DFT results

Within r2SCAN+rVV10, Ru(0001), with a full layer of H in fcc hollows is found to have a first moment of the d-projected DOS of top-layer Ru, relative to the Fermi level of -1.83 eV.